First-principles data

crystal; space group; functional; plasma frequency [eV]; root-mean-square Fermi velocity [×10⁵ m/s]; resistivity–mean free path product (ρλ) [×10⁻¹⁶ Ω m²]; minimum plasma frequency [eV]; ωp,max [eV]; ρλ along the most favorable axis [×10⁻¹⁶ Ω m²]
Ti5Co; Cmcm; r²SCAN; 2.55; 1.94; 16.3; 2.21; 2.84; 14.4
Pt3Sn; P63/mmc; r²SCAN; 4.66; 5.42; 14.2; 3.25; 6.64; 7.03
SrYRh2; P4/mmm; r²SCAN; 5.48; 7.85; 13.2; 5.17; 5.63; 12.8
Sr2Pt7; R-3m; r²SCAN; 3.49; 4.41; 19.0; 2.58; 3.86; 15.9
Ta3GeC; Cmcm; r²SCAN; 3.68; 4.57; 18.4; 2.89; 4.71; 13.1
Sr3Ag9Al2; Immm; r²SCAN; 4.18; 6.24; 18.8; 3.48; 5.20; 12.6
FeRu2Ir; Pnma; r²SCAN; 3.17; 2.45; 13.3; 2.73; 3.83; 10.0
VWMo; Cm; r²SCAN; 6.35; 6.76; 8.73; 6.11; 6.52; 8.27
Pd7AgGa2; I4/mmm; r²SCAN; 4.66; 5.84; 15.3; 4.15; 4.90; 14.0
TaNb2W3; P4/mmm; r²SCAN; 7.51; 7.38; 7.40; 6.67; 7.89; 6.62
PrNi2Sb2; P4/nmm; r²SCAN; 3.69; 5.15; 19.9; 3.15; 3.93; 17.2
DyMn6Ge6; P6/mmm; r²SCAN; 2.05; 3.20; 39.0; 1.25; 2.35; 30.3